DFT results

Formula & Symmetry & Method & Remark & Result \\
\hline
ordered Sn0.25Si0.125Ge0.625 & Cm & PET-MAD-S 1.6 (machine-learned potential) & without LO-TO splitting & maximum zone-center phonon frequency (no LO-TO splitting) 371 cm-1 \\
AlHf2C MAX phase & - & PBEsol & - & lowest optical phonon frequency at Γ (imaginary shown as negative) 53.12 cm-1 \\